{"compound": "Ta3N5 in non-crystalline form", "system": "reaction Ta-N + HF → Ta-F + H-N of one molecule with one Ta-N bond, at one 2.11 Å bond picked for a low transition state, with the attacked Ta bonded to 7 N, and the leaving N to 3 Ta at angles of 91° and 138° to the bond", "method": "PBE0-D3(BJ) on r²SCAN+rVV10 geometries", "remark": "a learned potential made the glass; the molecule splits at another bond first; the attacked bond doesn't fully break", "theoretical gap of the cell at Γ (in the product) [eV]": 2.97}
{"compound": "Ga-Zn-O in the amorphous phase (Ga:Zn at. ratio 1:2)", "system": "Zn atom (neighbours O at 1.90, 1.95, 2.02 and 2.08 Å; nearest metal Zn at 2.99 Å; 4.97 Å from the defect) at an O vacancy (charge +1; the missing O was bonded to 2 Ga and 2 Zn; nearest metals Ga at 1.7 Å, Zn at 2.4 Å, Zn at 2.7 Å, Ga at 2.9 Å and Zn at 3.3 Å)", "method": "r²SCAN", "remark": "not checked against measurements; a learned potential made the glass; it may ionize in a larger cell; the isotropic part lacks core polarization; this form is never the stable one in HSE06", "isotropic ⁶⁷Zn hyperfine coupling [MHz]": 4.7, "principal ⁶⁷Zn hyperfine value (smallest in size) [MHz]": 4.3, "principal ⁶⁷Zn hyperfine value (middle in size) [MHz]": 4.6, "principal ⁶⁷Zn hyperfine value (largest in size) [MHz]": 5.0}
{"compound": "bixbyite Sc2O3", "system": "H at an interstitial site (H_i), charge +1", "method": "r²SCAN", "remark": "such values missed their lab check, which had only other elements", "initial-state Sc 2p binding-energy shift from the perfect crystal (one atom 2.1 Å from the defect's centre) [eV]": 0.26, "initial-state Sc 2p binding-energy shift from the perfect crystal (mean over 2 atoms 2.5 Å from the defect's centre) [eV]": 0.29, "initial-state Sc 2p binding-energy shift from the perfect crystal (one atom 2.8 Å from the defect's centre) [eV]": 0.23, "initial-state Sc 2p binding-energy shift from the perfect crystal (one atom 2.9 Å from the defect's centre) [eV]": 0.25, "initial-state Sc 2p binding-energy shift from the perfect crystal (one atom 3.0 Å from the defect's centre) [eV]": 0.21, "initial-state Sc 2p binding-energy shift from the perfect crystal (one atom 3.4 Å from the defect's centre) [eV]": 0.45}
{"compound": "α-quartz SiO2", "space_group": "P3221", "system": "Ge on Si's site next to a vacancy of O, charge +1, spin 1/2, about C1 symmetry, nucleus: O with 1 Si at 1.61 Å and 1 Ge at 1.75 Å, 1.75 Å from the atom with the most spin, the highest in isotropic coupling's size of 3 such", "method": "HSE06", "remark": "this charge is never the stable one", "net p spin on the atom (in its PAW sphere) [electrons]": 0.066}